Computed values

KLiO in Cmce, (110) slab, 12.8 Å thick film; r2SCAN+D4; E_surf: 0.56 J/m^2
CdHg2SeTe2 in Cmc21, (100) slab, 6.7 Å thick film; r2SCAN meta-GGA; E_surf: 0.14 J/m^2
Zr2TiNbN4 in P-6m2, (11-20) slab, 6.1 Å thick film; PET-MAD-S 1.6 (machine-learned potential); E_surf: 2.62 J/m^2
Fe2CoPd3 in P4/mmm, (110) slab, 5.6 Å thick film; PET-OMat-S (machine-learned potential); E_surf: 1.84 J/m^2
HfIr2Zn in Fm-3m, (110) slab, 11.0 Å thick film; HSE06 hybrid DFT (remark: doubtful: it includes the strain energy of another functional's geometry); E_surf: 2.43 J/m^2
BaAsF in Cmcm, (001) surface, 6.5 Å film; r2SCAN meta-GGA; E_surf: 0.52 J/m^2
CoAsS in Pmn21, (010) surface, 4.5 Å film; DFT (PBEsol); E_surf: 1.96 J/m^2
TlSbO4 in Cmmm, (100) slab, 10.3 Å thick film; MS2 (remark: doubtful: it includes the strain energy of another functional's geometry); E_surf: 1.74 J/m^2